With LAK on r2SCAN geometries, we obtain for an In atom (bonded to 6 O; to 5 O without the defect; 3.98 Å from the defect) at an O vacancy holding one H (charge -1; as H on metal; the missing O was bonded to 1 In and 2 Zn; nearest metals Zn at 1.2 Å, In at 1.9 Å, Zn at 2.1 Å, Ga at 3.1 Å and Zn at 3.7 Å) in low-density amorphous InGaZnO4 (5.53 g/cm³) (remark: such values missed their lab check, which had only other elements; a learned potential made the glass; metals trap two of the electrons, and in HSE06 such forms are almost never as stable as charge +1; includes a lasting rearrangement of the glass) a C_Q(¹¹⁵In) of 217 MHz.